zero-bias junction of FE HfO2(001) (Pca2_1) with Ti-terminated TiN(111) on both sides, 8 cation planes thick, rock-salt TiN strained to fit the film, abrupt single-domain model, polarization counted from cubic fluorite, with 1/2 O removed for each outermost cation at its top interface, at the bottom electrode by LDA on r2SCAN+rVV10 geometries (remark: the same calculation in r2SCAN+rVV10 missed its lab check; electrons in the film probably pin an interface's barrier; includes any change in the interface's bonding) → change in the electron barrier on polarization switching (pointing away from the electrode minus toward it) -0.24 eV
short-circuited Ru/wz-Al0.67Sc0.33N/Ru heterostructure with all layers (0001)-oriented, thickness: 10 cation planes, alloy ordering: zigzag chains of the minority cation, electrodes: hcp Ru strained to the film, model: abrupt, single-domain by r2SCAN+rVV10 (remark: this method missed its lab check; includes any change in the interface's bonding) → change in the electron barrier on polarization switching (pointing away from the electrode minus toward it) -0.32 eV, effective screening length -0.013 Å
short-circuited Au/o-ZrO2/Au heterostructure (polar Pca2_1 phase, all layers (111)-oriented), thickness 6 cation planes, fcc-Au strained in plane to the ferroelectric, atomically sharp interfaces, monodomain, polarization with respect to the cubic fluorite phase by RPBE on r2SCAN+rVV10 geometries (remark: the same calculation in r2SCAN+rVV10 missed its lab check; the electrode is strained by up to 6.8%; an electrode reconstructed; includes any change in the interface's bonding) → change in the electron barrier on polarization switching (pointing away from the electrode minus toward it) 0.29 eV
zero-bias junction of FE Hf0.5Zr0.5O2(001) (Pca2_1) with Ta-terminated TaN(111) on both sides, 8 cation planes thick, ordered alloy, rock-salt TaN strained to fit the film, abrupt single-domain model, polarization counted from cubic fluorite, with 1/2 O added and 1/2 H added for each outermost cation at its top interface, at the bottom electrode by TASK on r2SCAN+rVV10 geometries (remark: the same calculation in r2SCAN+rVV10 missed its lab check; an electrode reconstructed; includes any change in the interface's bonding) → change in the electron barrier on polarization switching (pointing away from the electrode minus toward it) -0.86 eV
(001)-oriented polar orthorhombic HfO2 (space group Pca2_1) between short-circuited (0001)-oriented rhenium electrodes, single-domain film of 8 cation planes, atomically sharp contacts to hcp rhenium strained to match it, polarization with respect to the cubic fluorite phase by PBEsol with a finer k-mesh on r2SCAN+rVV10 geometries (remark: the same calculation in r2SCAN+rVV10 missed its lab check; the electrode is strained by up to 5.3%; includes any change in the interface's bonding) → change in the electron barrier on polarization switching (pointing away from the electrode minus toward it) -1.25 eV
MFM capacitor at 0 V (ferroelectric: tetragonal P4mm PbZr0.5Ti0.5O3 (001), both electrodes: Au (001)), 17 cation planes, (Zr,Ti)O2-terminated ordered alloy, face-centred cubic Au strained to fit the film, abrupt monodomain by LDA on r2SCAN+rVV10 geometries (remark: the same calculation in r2SCAN+rVV10 missed its lab check; sensitive to the k-mesh; includes any change in the interface's bonding) → change in the electron barrier on polarization switching (pointing away from the electrode minus toward it) 1.13 eV
(001)-oriented polar orthorhombic Hf0.5Zr0.5O2 (space group Pca2_1) between short-circuited (110)-oriented tungsten electrodes, 8 cation planes thick, ordered alloy, bcc W strained to fit the film, abrupt single-domain model, polarization counted from cubic fluorite, with 1/2 F added for each outermost cation at its top interface, at the top electrode by PBEsol on r2SCAN+rVV10 geometries (remark: the same calculation in r2SCAN+rVV10 missed its lab check; includes any change in the interface's bonding) → change in the electron barrier on polarization switching (pointing away from the electrode minus toward it) -0.74 eV
a shorted capacitor of wurtzite Al0.67Sc0.33N (0001) between Pt(111) electrodes, 8 cation planes thick, ordered alloy with zigzag chains of the rarer cation, fcc Pt strained to fit the film, abrupt single-domain model, with Ti in place of the metal of the electrode's first plane at its top interface, at the bottom electrode by r2SCAN+rVV10 (remark: this method missed its lab check; an electrode reconstructed; includes any change in the interface's bonding) → change in the electron barrier on polarization switching (pointing away from the electrode minus toward it) -0.57 eV, effective screening length -0.023 Å
a shorted capacitor of polar (Pca21) Hf0.5Zr0.5O2 (111) between Pt(111) electrodes, 6 cation planes thick, ordered alloy, fcc Pt strained to fit the film, abrupt single-domain model, polarization counted from cubic fluorite, with W in place of all the outermost cations and 1 O added for each outermost cation at its top interface, at the top electrode by TASK on r2SCAN+rVV10 geometries (remark: the same calculation in r2SCAN+rVV10 missed its lab check; an electrode reconstructed; sensitive to spin; includes any change in the interface's bonding) → change in the electron barrier on polarization switching (pointing away from the electrode minus toward it) 0.41 eV
metal-ferroelectric-metal stack of (001)-oriented Pca2_1 Hf0.5Zr0.5O2 and Si-terminated CoSi2(001) at zero bias, 8 cation planes thick, ordered alloy, fluorite-type CoSi2 strained to fit the film, abrupt single-domain model, polarization counted from cubic fluorite, with 1/2 H added for each outermost cation at its top interface, at the bottom electrode by PBEsol with a finer k-mesh on r2SCAN+rVV10 geometries (remark: the same calculation in r2SCAN+rVV10 missed its lab check; the electrode is strained by up to 5.1%; includes any change in the interface's bonding) → change in the electron barrier on polarization switching (pointing away from the electrode minus toward it) -0.08 eV
(001)-oriented polar orthorhombic Hf0.5Zr0.5O2 (space group Pca2_1) between short-circuited (110)-oriented silver electrodes, 8 cation layers, ordered cation arrangement, fcc silver pseudomorphic to the film, single ferroelectric domain, abrupt junctions, P relative to centrosymmetric cubic fluorite by RPBE on r2SCAN+rVV10 geometries (remark: the same calculation in r2SCAN+rVV10 missed its lab check; the electrode is strained by up to 6.8%; an electrode reconstructed; includes any change in the interface's bonding) → change in the electron barrier on polarization switching (pointing away from the electrode minus toward it) 0.47 eV
zero-bias junction of FE Hf0.5Zr0.5O2(001) (Pca2_1) with Ti-terminated TiN(111) on both sides, 8 cation planes thick, ordered alloy, rock-salt TiN strained to fit the film, abrupt single-domain model, polarization counted from cubic fluorite, with 1/2 N added for each outermost cation at its top interface, at the bottom electrode by r2SCAN+rVV10 (remark: this method missed its lab check; a band edge is near the Fermi level in r2SCAN+rVV10, so carriers may spill into the film; electrons in the film probably pin an interface's barrier; includes any change in the interface's bonding) → change in the electron barrier on polarization switching (pointing away from the electrode minus toward it) 0.48 eV